Computed values

DFT (r2SCAN) gives an O atom (bonded to 1 In and 2 Ga; 3.91 Å from the defect) at interstitial H (charge -1; as H on metal; nearest metals Ga at 1.7 Å, In at 2.0 Å, In at 2.7 Å, Ga at 3.1 Å and Ga at 3.1 Å) in melt-quenched amorphous InGaZnO4 (quench rate 270 K/ps) (remark: such values missed their lab check; a learned potential made the glass; usually not the lowest form at this charge) an oxygen-17 quadrupolar coupling C_Q of 5.74 MHz and a η_Q of 0.22.
LAK on r²SCAN geometries gives an O atom (bonded to 2 In and 1 Zn at 1.86 to 2.12 Å) in amorphous In-Ga-Zn oxide (In:Ga:Zn = 3:1:2) (defect-free, quenched sample 3) (remark: such values missed their lab check; a learned potential made the glass) an oxygen-17 quadrupolar coupling C_Q of 3.75 MHz.
HSE06 on r²SCAN geometries predicts that an O atom (bonded to 1 In, 1 Ga and 1 Zn at 1.82 to 2.09 Å) in amorphous indium gallium zinc oxide with an atomic ratio of In:Ga:Zn = 1:3:6 (defect-free, quenched sample 4) (remark: such values missed their lab check; a learned potential made the glass) has an oxygen-17 quadrupolar coupling C_Q of 5.12 MHz.
HSE06 on r²SCAN geometries predicts that an O atom (bonded to 2 In and 1 Zn at 1.97 to 2.07 Å) in amorphous indium gallium zinc oxide with an atomic ratio of In:Ga:Zn = 5:1:3 (defect-free, quenched sample 4) (remark: such values missed their lab check; a learned potential made the glass) has an oxygen-17 quadrupolar coupling C_Q of 5.28 MHz.
HSE06 on r²SCAN geometries predicts that an O atom (bonded to 2 Ga and 1 Zn; 3.15 Å from the defect) at an O vacancy holding one H (charge +1; as H on metal; the missing O was bonded to 2 Ga and 2 Zn; nearest metals Ga at 1.8 Å, Zn at 2.0 Å, Ga at 2.5 Å, Zn at 2.7 Å and Zn at 2.9 Å) in amorphous Ga-Zn-O with Ga:Zn = 1:1 (remark: such values missed their lab check; a learned potential made the glass) has an oxygen-17 quadrupolar coupling C_Q of 5.49 MHz.
LAK on r²SCAN geometries gives an O atom (bonded to 2 In and 1 Ga at 1.95 to 2.14 Å) in amorphous In-Ga-O with In:Ga = 1:1 (defect-free, quenched sample 1) (remark: such values missed their lab check; a learned potential made the glass) an oxygen-17 quadrupolar coupling C_Q of 3.75 MHz.
HSE06 on r²SCAN geometries gives an O atom (bonded to 3 In and 1 Zn; 2.99 Å from the defect) at interstitial H (charge -1; as H on metal; nearest metals Ga at 1.8 Å, In at 2.1 Å, Zn at 2.6 Å, Zn at 2.7 Å and In at 3.0 Å) in amorphous indium gallium zinc oxide with an atomic ratio of In:Ga:Zn = 2:1:1 (remark: such values missed their lab check; a learned potential made the glass; usually not the lowest form at this charge) an oxygen-17 quadrupolar coupling C_Q of -2.03 MHz.
DFT (r2SCAN) gives an O atom (bonded to 3 In; 3.10 Å from the defect) (the higher in coupling of 2 such) at an O vacancy holding one H (charge +1; as H on metal; the missing O was bonded to 3 In; nearest metals In at 2.1 Å, In at 2.3 Å, In at 3.1 Å, In at 3.7 Å and In at 3.9 Å) in In2O3 in the amorphous state (remark: such values missed their lab check; a learned potential made the glass; includes a lasting rearrangement of the glass) an oxygen-17 quadrupolar coupling C_Q of 4.36 MHz and a η_Q of 0.33.
LAK on r²SCAN geometries predicts that an O atom (bonded to 4 In; 3.56 Å from the defect) at an O vacancy (charge +2; the missing O was bonded to 3 In; nearest metals In at 2.3 Å, In at 2.4 Å, In at 2.5 Å, In at 2.8 Å and Ga at 3.7 Å) in amorphous In-Ga oxide (In:Ga = 3:1) (remark: such values missed their lab check; a learned potential made the glass) has an oxygen-17 quadrupolar coupling C_Q of 2.57 MHz.
LAK on r²SCAN geometries gives an O atom (bonded to 2 In and 2 Ga; 3.04 Å from the defect) at interstitial H (charge +1; as a hydroxyl; nearest metals Ga at 2.3 Å, In at 2.5 Å, Ga at 2.7 Å, Ga at 2.8 Å and In at 3.1 Å) in amorphous In-Ga-O with In:Ga = 1:2 (remark: such values missed their lab check; a learned potential made the glass; the sign means little, as η is near 1) an oxygen-17 quadrupolar coupling C_Q of 1.19 MHz.
LAK on r²SCAN geometries predicts that an O atom (bonded to 1 In and 2 Ga; 2.64 Å from the defect) at interstitial H (charge +1; as a hydroxyl; nearest metals Ga at 2.4 Å, Ga at 2.4 Å, Zn at 2.4 Å, Ga at 2.7 Å and Zn at 2.8 Å) in amorphous indium gallium zinc oxide with an atomic ratio of In:Ga:Zn = 1:2:1 (remark: such values missed their lab check; a learned potential made the glass; the sign means little, as η is near 1) has an oxygen-17 quadrupolar coupling C_Q of -4.87 MHz.
DFT (r2SCAN) gives an O atom (bonded to 2 Ga and 1 Zn; 2.97 Å from the defect) at an O vacancy holding one H (charge +1; as H on metal; the missing O was bonded to 2 Ga and 1 Zn; nearest metals Ga at 1.8 Å, Zn at 2.2 Å, Ga at 2.8 Å, Ga at 3.1 Å and Ga at 3.3 Å) in amorphous Ga-Zn-O with Ga:Zn = 2:1 (remark: such values missed their lab check; a learned potential made the glass) an oxygen-17 quadrupolar coupling C_Q of 4.13 MHz and a η_Q of 0.78.
DFT (r2SCAN) gives an O atom (bonded to 2 Ga and 1 Zn; 3.11 Å from the defect) at interstitial H (charge -1; as H on metal; nearest metals Zn at 1.7 Å, Ga at 1.7 Å, Zn at 3.1 Å, Ga at 3.2 Å and Zn at 3.2 Å) in amorphous Ga-Zn-O with Ga:Zn = 5:1 (remark: such values missed their lab check; a learned potential made the glass; usually not the lowest form at this charge; includes a lasting rearrangement of the glass) an oxygen-17 quadrupolar coupling C_Q of 4.76 MHz and a η_Q of 0.39.
HSE06 on r²SCAN geometries gives an O atom (bonded to 4 Zn; 3.90 Å from the defect) at an O vacancy holding two H (charge +2; as one H on metal and a hydroxyl; the missing O was bonded to 3 In; nearest metals In at 2.1 Å, In at 2.2 Å, In at 2.9 Å, Zn at 3.5 Å and In at 3.6 Å) in amorphous In-Zn-O with In:Zn = 1:5 (remark: such values missed their lab check; a learned potential made the glass) an oxygen-17 quadrupolar coupling C_Q of 2.06 MHz.
DFT (r2SCAN) gives an O atom (bonded to 1 In, 1 Ga and 1 Zn; 3.66 Å from the defect) at interstitial H (charge +1; as a hydroxyl; nearest metals Ga at 2.4 Å, Zn at 2.5 Å, Ga at 3.2 Å, In at 3.3 Å and In at 3.6 Å) in amorphous indium gallium zinc oxide with an atomic ratio of In:Ga:Zn = 1:1:2 (remark: such values missed their lab check; a learned potential made the glass) an oxygen-17 quadrupolar coupling C_Q of 4.19 MHz and a η_Q of 0.40.
DFT (r2SCAN) predicts that an O atom (bonded to 1 In, 1 Ga and 1 Zn; 3.48 Å from the defect) at interstitial H (charge +1; as a hydroxyl; nearest metals Zn at 2.5 Å, Zn at 2.6 Å, In at 2.7 Å, In at 3.0 Å and Zn at 3.3 Å) in amorphous indium gallium zinc oxide with an atomic ratio of In:Ga:Zn = 5:1:6 (remark: such values missed their lab check; a learned potential made the glass) has an oxygen-17 quadrupolar coupling C_Q of 3.69 MHz and a η_Q of 0.34.
LAK on r²SCAN geometries predicts that an O atom (bonded to 4 In; 3.39 Å from the defect) (the higher in coupling of 2 such) at an O vacancy (charge 0; the missing O was bonded to 3 In; nearest metals In at 1.7 Å, In at 2.1 Å, In at 2.1 Å, In at 3.1 Å and In at 3.6 Å) in amorphous indium gallium zinc oxide with an atomic ratio of In:Ga:Zn = 10:1:1 (remark: such values missed their lab check; a learned potential made the glass; the sign means little, as η is near 1) has an oxygen-17 quadrupolar coupling C_Q of 1.69 MHz.
HSE06 on r²SCAN geometries predicts that an O atom (bonded to 2 In, 1 Ga and 1 Zn; 3.09 Å from the defect) at interstitial H (charge +1; as a hydroxyl; nearest metals In at 2.3 Å, In at 2.6 Å, In at 2.7 Å, In at 2.7 Å and Ga at 3.0 Å) in amorphous indium gallium zinc oxide with an atomic ratio of In:Ga:Zn = 2:2:1 (remark: such values missed their lab check; a learned potential made the glass; includes a lasting rearrangement of the glass) has an oxygen-17 quadrupolar coupling C_Q of 1.53 MHz.
DFT (r2SCAN) gives an O atom (bonded to 4 In at 2.08 to 2.19 Å) in amorphous indium gallium zinc oxide with an atomic ratio of In:Ga:Zn = 4:2:3 (defect-free, quenched sample 2) (remark: such values missed their lab check; a learned potential made the glass) an oxygen-17 quadrupolar coupling C_Q of 1.14 MHz and a η_Q of 0.30.